Calculations on FeRuCo2Ni2 (Pm, No. 6) (1/1 SL) with MACE-MPA-0 (machine-learned potential) yield an isotropic shear modulus μ (Hill approximation) of 90.29 GPa and a Young's modulus (Voigt–Reuss–Hill average) of 233.5 GPa.